Experimentally, ZrO2 (phase not stated) has a band gap of 5.8 eV (gate oxide).
Task: estimate the CAM-B3LYP result for anatase-type ZrO2 [I41/amd] (+2.4% biaxial strain in the (110) plane, other dimensions held).
Answer: theoretical energy band gap 8.64 eV